Sc2S3 (R-3) | DFT-r2SCAN | energy above hull 22 meV/atom | cohesive energy 5.56 eV/atom | density 2.84 g/cm³; vs measured: Sc2S3 (Fddd): cohesive energy = 5.71 eV per atom (heats of formation); Sc2S3 (orthorhombic, Fddd): density = 2.91 g/cm³ (298 K)
CsNaHfBr6 (P-31c) | r²SCAN+rVV10 | energy above hull 65 meV/atom | cohesive energy 3.68 eV/atom | density 3.84 g/cm³ | formation energy with spin-orbit coupling -1.738 eV/atom